Simulation summary

According to r2SCAN+rVV10, cubic BP(110) with a cubic GaN(110) overlayer has a valence band discontinuity ΔEv (positive if higher in the film) of -1.82 eV.

At the r2SCAN+rVV10 with HSE06 band edges level, monoclinic Ni3Sn4(001) on a tetragonal HfO2(100) substrate (remark: this method failed a lab check: a barrier's change between two metals on one substrate) shows a φBn of 2.58 eV and a φBp of 3.72 eV.

At the r2SCAN+rVV10 with HSE06 band edges level, orthorhombic Sb2Se3(100) with a cubic ZrOS(110) overlayer shows a valence band discontinuity ΔEv (positive if higher in the film) of -0.94 eV and a conduction band discontinuity ΔEc (positive if higher in the film) of 1.20 eV.

At the r2SCAN+rVV10 level, tetragonal Ni3P(100) deposited on tetragonal AlInAs2(100) [zincblende (110)] shows a shortest interatomic distance across the interface of 2.30 Å and a dipole potential step across the interface of 0.25 eV.